Calculated properties

Task: estimate the r2SCAN+U result for Sr3FeTiO7 (space group Aea2).
Answer: volume 12.7 Å³ per atom

Task: estimate the r2SCAN meta-GGA result for La2PdCu3 (space group Imm2).
Answer: volume 21.1 Å³ per atom

Q: What does r2SCAN+rVV10 give for Ag2CdSiTe2Se2 (space group C2)?
A: The volume is 27.9 Å³ per atom.

Task: estimate the r2SCAN+rVV10 result for La3Au3Bi4 (space group I-43d).
Answer: volume 27.6 Å³ per atom